{"formula": "Si(100)-(2×1):H with H–Si–Si–H dimers", "case": "surface Si atom (bonded to 3 Si, and to Al of the adsorbate; 0.1 Å above the adsorbate-free surface's top heavy atom) beside the adsorbed product of the step Si-H* + AlEt3 → Si-AlEt2* + C2H6, 0.85 nm⁻² coverage", "xc": "PBEsol ΔSCF on r2SCAN+rVV10 geometries", "remark": "its lab check passed, but had no case like this; the product may have lower forms", "Si 2p3/2 BE (vs. E_vac of the adsorbate-free surface, one-point calibration to experiment) [eV]": 103.81, "Si 2p3/2 relative binding energy (substrate line set to zero) [eV]": -0.18}